Calculated properties

DFT-HSE06 run on SrAlAsTe [Pca2₁, #29] finished: computed least direct gap = 2.20 eV, computed band gap with spin-orbit coupling = 2.00 eV, density = 4.14 g/cm³, energy above competing phases = 165 meV/atom
DFT-r2SCAN run on KGdCuWO₆ [P2₁, #4] finished: net moment = 0.0 μB/atom